Simulation summary

crystal & system & functional & remark & distance between the H and N atoms of the bond being broken [angstrom] & MBO(H–N) for the breaking bond & forming Ru–H bond length [angstrom] & Mayer bond order of the forming Ru-H bond & forming Ru–N bond length [angstrom] & Mayer bond order of the forming Ru-N bond \\
\hline
transition state of the gas-phase reaction Ru(cymene) + Si(NH2)4 → RuH(NHSi(NH2)3)(cymene) & singlet path; second reactant: a molecular model of an amino group; surface modeled: silicon nitride; cymene: p-cymene & ωB97X-D3(BJ) & another of the model's groups binds in the highest saddle, which may lie too low & 1.31 & 0.37 & 1.67 & 0.59 & 2.19 & 0.39 \\